Computed values

formula; space group; system; method; remark; ΔE_sub [eV]
niobium(V) oxide; Pbam, #55; N-for-O substitution (N_O) (site 3 of 3), 1 of 20 replaced; GGA-PBEsol; -; 4.97
hcp silver; -; substitutional Mg atom (Mg_Ag), 1 of 36 replaced; GGA-PBE; doubtful: it includes the strain energy of another functional's geometry; -0.81
PdTiMoS₆; Cm, #8; Se-for-S substitution (Se_S) (site 4 of 6), 1 of 18 replaced; r²SCAN+D3(BJ)+SOC; doubtful: it includes the strain energy of another functional's geometry; 0.27
In₂GaAsSb₂; P3m1, #156; Si-for-Sb substitution (Si_Sb) (next to 1 Ga and 3 In), 1 of 12 replaced; PET-MAD-S 1.6 (machine-learned potential); -; 0.78
costibite CoSbS; Pmn21; Nb substituting for Sb, 1 in 8; SevenNet-0 (machine-learned potential); doubtful: it relaxed to a cell whose proportions differ from the given one's by over 8%; -0.08
copper disulfide; Pa-3, #205; Se-for-S substitution (Se_S), 1 of 16 replaced; DFT-LDA; -; 0.40
LaNiSi; I4₁md, #109; Co-for-Ni substitution (Co_Ni), biaxially strained by -1.5% in the ordered crystal's own (001) plane, 1 out of 10; DFT-LDA; doubtful: it includes the strain energy of another functional's geometry; 0.43
TaMoSe₄; P-6m2, #187; S-for-Se substitution (S_Se) (next to 3 Mo), 1 of 16 replaced; rev-vdW-DF2; -; -0.43
Sc; Fm-3m; Ta substituting for Sc, 1 in 27; r²SCAN+SOC; -; 0.40
K₂TiWO₆; Amm2, #38; N-for-O substitution (N_O) (next to 1 W), 1 of 18 replaced; GGA-PBEsol; -; 4.13
Ga₂SeS; P-6m2, #187; Br-for-Se substitution (Br_Se), 1 of 8 replaced; DFT-LDA; doubtful: it includes the strain energy of another functional's geometry; 0.73
LiTi₃S₆; P-3m1, #164; Se-for-S substitution (Se_S) (site 2 of 3), 1 of 18 replaced; PBE+D3(BJ); -; 0.45
Pt₄Te₇S; P3, #143; Se-for-Te substitution (Se_Te) (site 2 of 3), 1 of 21 replaced; PET-MAD-S 1.6 (machine-learned potential); doubtful: it includes the strain energy of another functional's geometry; 0.07
InGa2Al3As6; Pm; Zn substituting for Ga (site 1 of 2), 1 in 4; RPBE+D3; doubtful: it includes the strain energy of another functional's geometry; 0.74
rock-salt strontium selenide; -; As-for-Se substitution (As_Se), 1 of 16 replaced; vdW-DF-C09; doubtful: it includes the strain energy of another functional's geometry; 3.14
Ga₂AlN₃; P3m1, #156; S-for-N substitution (S_N) (next to 3 Al and 1 Ga), 1 of 12 replaced; PBE+D3; -; 2.06
NbW3S8; Pmm2; P substituting for S (site 3 of 4), 1 in 16; DFT-LDA; doubtful: it includes the strain energy of another functional's geometry; 2.11
YScInN3; Imm2; Hf substituting for Y, 1 in 5; MACE-MPA-0 (machine-learned potential); -; -0.75
Mg₃Hg₂ZnS₆; P3m1, #156; Li-for-Hg substitution (Li_Hg) (site 1 of 2), 1 of 6 replaced; GGA-PBE; -; -1.06
PbSiC₂; P3m1, #156; Al-for-Si substitution (Al_Si) (site 3 of 3), 1 of 12 replaced; GGA-PBEsol; -; 0.04
InGa₃S₄; P3m1, #156; Cl-for-S substitution (Cl_S) (site 2 of 4), 1 of 16 replaced; MACE-MPA-0+D3(BJ) (machine-learned potential); -; -0.43
In₄CN₃; Pm-3m, #221; O-for-C substitution (O_C), 1 of 4 replaced; MACE-MPA-0 (machine-learned potential); -; -6.11
InGaSb₂; P3m1, #156; Cd-for-In substitution (Cd_In), 1 of 9 replaced; PET-OMat-S (machine-learned potential); -; 0.33
rutile hafnia; -; N-for-O substitution (N_O), 1 of 16 replaced; WC; doubtful: it includes the strain energy of another functional's geometry; 5.07